First-principles data

r2SCAN ΔSCF on r2SCAN+rVV10 geometries gives a surface O atom (bonded to H and Si, and to Fe of the adsorbate; level with the adsorbate-free surface's top heavy atom) beside the adsorbed product of the step O-Fe(C5H5)* + H2O → O-Fe(OH)* + CpH (earlier: FeCp2 binds at O-H and loses Cp as CpH) on (101)-oriented α-cristobalite SiO2 with a single-silanol surface concentration of 4.9 × 10¹⁴ cm⁻² (adsorption density 0.61 nm⁻²) (remark: its lab check passed, but had no case like this; the product may have lower forms) an initial-state term of ΔE_B(O 1s) relative to the substrate line of 1.11 eV.
r2SCAN ΔSCF on r2SCAN+rVV10 geometries predicts that a surface O atom (bonded to 2 H and 2 La; donating an H bond to F, donating an H bond to O; 0.2 Å above the adsorbate-free surface's top heavy atom) beside intact adsorbed MoF6 on hydroxylated (0001) surface of hexagonal La2O3 with 10.0 OH groups per nm² (adsorption density 0.83 nm⁻²) (remark: its lab check passed, but had no case like this; one of several forms of this termination; the surface is metastable, as it has a lower form; the substrate's O line converged slowly; a bond of the surface opens) has an initial-state term of ΔE_B(O 1s) relative to the substrate line of 2.34 eV.
PBEsol ΔSCF on HSE06 geometries predicts that an O atom (bonded to 2 Si at 1.63 to 1.64 Å with an angle of 143°; 4.3 Å from the defect's centre; 0.6 Å into the amorphous SiO2 from the Si0.75Ge0.25/SiO2 interface at the channel's upper face) at a Si vacancy with added H (charge 0; spin moment 1 μB; 2.7 Å into the Si0.75Ge0.25 from the Si0.75Ge0.25/SiO2 interface at the channel's upper face) in a stack of HfO2/SiO2 gate stack on Si0.75Ge0.25(001) biaxially strained to Si (remark: atoms' shifts narrowly missed their lab check; one small model of the interface; the alloy is an ordered stand-in) has an initial-state component of the O 1s BE shift with respect to the mean line in the undefected amorphous SiO2 on the channel's upper face of -0.09 eV and a ΔE_FS(O 1s) relative to the mean line in defect-free amorphous SiO2 on the channel's upper face of -0.59 eV.
r2SCAN ΔSCF gives an Al–Al defect pair (Al_Si–Al_Si) in HfSiO4 [I4_1/amd, No. 141] (charge 0, atom: O with 1 O at 1.49 Å, 1 Al at 1.85 Å and 1 Hf at 2.12 Å, 1.9 Å from the defect) (remark: such values missed their lab check) an initial-state contribution to the O 1s core-level shift relative to the perfect crystal of 2.77 eV.
r2SCAN ΔSCF on r2SCAN+rVV10 geometries predicts that an O atom (bonded to Ru; accepting an H bond from O) of intact adsorbed RuO4 on hydroxylated monoclinic HfO2(-111), with 2.3 terminal OH, 2.3 bridging OH and 2.3 H2O per nm² (coverage 0.76 per nm²) (remark: not checked against measurements; a bond of the surface opens) has an O 1s CLS in the initial-state approximation, relative to O bonded to Ru in isolated RuO4 molecules of -1.52 eV.
r2SCAN ΔSCF on r2SCAN+rVV10 geometries gives an O atom (in C12H10Co2O6; bonded to C; 2.8 Å above the adsorbate-free surface's top heavy atom) of reacted dicobalt hexacarbonyl tert-butylacetylene (rearranged) on pristine AlN(10-10) (adsorption density 0.59 nm⁻²) (remark: not checked against measurements; other products may be lower) an initial-state part of the O 1s shift (relative to O bonded to C in gaseous CCTBA) of -0.02 eV.